Calculated properties

Within HSE06 ΔSCF on r²SCAN+rVV10 geometries, a Sn atom (in Cl3H2HfO3Sn; bonded to 3 O, and to 2 O of the surface) of the adsorbed product of the step Sn-O-H* + HfCl4 → Sn-O-HfCl3* + HCl (earlier: SnCl4 binds at O-H and loses Cl as HCl, then H2O replaces the grafted group's Cl with OH, releasing HCl (three times)) on (101) face of alpha-cristobalite SiO2 carrying 4.9 hydroxyls per square nanometre as single silanols (adsorbate coverage of 0.61 per nm²) (remark: its lab check passed, but had no case like this; its calibration, in a metal, may not carry over; the product may have lower forms) is found to have a core-level Sn 3d5/2 binding energy (from the vacuum level of the adsorbate-free surface, calibrated to one measured line) of 493.97 eV.
the aqueous cleavage of the Si-N bond of Si(OPO(OH)2)(OH)2-NHSiH3 (a cluster model of nitride in phosphoric acid) by H3PO4 (1 M etchant, 3 more waters treated explicitly, associative channel) was studied in ωB97M-V/C-PCM//B3LYP-D4 (remark: this method missed its lab check; ωB97M-V's Si-N barriers are far below those from measured etch rates), where its Gibbs energy barrier at 25 °C (largest rise from the reactants or any minimum reached first) equals 49.2 kJ/mol and its log10 of the Eyring rate per bond in s⁻¹ (25 °C, 1 mol/L of etchant) equals 4.2.